compound; space group; system; method; result
rhombohedral InTlF6; R-3; at the lattice parameters of BiInF6; LDA; "shear modulus (Hill average) 18.95 GPa; Young's modulus (Hill average) 50.14 GPa; elastic constant C11 62.58 GPa; elastic constant C12 32.45 GPa; elastic constant C13 40.22 GPa"
tetragonal Sn2NiPd9; P4/mmm; -; PET-OMat-S (machine-learned potential); "shear modulus (Hill average) 45.85 GPa; Young's modulus (Hill average) 124.9 GPa; elastic constant C11 188.6 GPa; elastic constant C12 129.4 GPa; elastic constant C13 134.5 GPa; elastic constant C33 186.1 GPa"